Computed values

Mg2YN (R-3m) was studied in DFT-PBEsol, where its density of states within about 0.2 eV of the Fermi level equals 0.515 states/eV per atom, its mean Fermi velocity equals 2.885 10⁵ m/s, its shear modulus (Hill average) equals 25.90 GPa, its Young's modulus (Hill average) equals 67.44 GPa, its elastic constant C11 equals 143.5 GPa and its elastic constant C12 equals 36.49 GPa.

Within SCAN, Mg3Pt2Au (P4/mmm) (+1.5% biaxial strain in the (110) plane, other dimensions held) is found to have a density of states within about 0.2 eV of the Fermi level of 0.232 states/eV per atom.

Within MS1, TiCu2Sn (I4/mmm) (on the lattice of TiPd2Sn) is found to have a density of states within about 0.2 eV of the Fermi level of 0.592 states/eV per atom and a mean Fermi velocity of 3.570 10⁵ m/s.

Within HISS, VCuAl (P4/nmm) is found to have a density of states within about 0.2 eV of the Fermi level of 0.315 states/eV per atom.